First-principles data

cubic TiW(111) [bcc (111)] on top of rhombohedral KNdTe2(0001) by r2SCAN+rVV10 (remark: this method failed a lab check: work of separation) => work of separation 1.03 J/m^2
cubic AgCl(110) on top of monoclinic Sb2AsS2(20-1) by r2SCAN+rVV10 => work of separation 0.54 J/m^2, shortest nearest-neighbour distance across the interface 2.59 angstrom, interfacial dipole energy 1.46 eV